Simulation summary

The point defect Ag_Al in cubic aluminium phosphide was studied in DD-RSH-CAM, where its maximum stable charge state equals 1 e and its minimum stable charge state equals -2 e. Within DD-RSH-CAM, the point defect Ag_Y in YAG (yttrium aluminum garnet) (remark: the carriers may be the host's own; a charge may not be stable; a further charge may be stable) is found to have a maximum stable charge state of 2 e.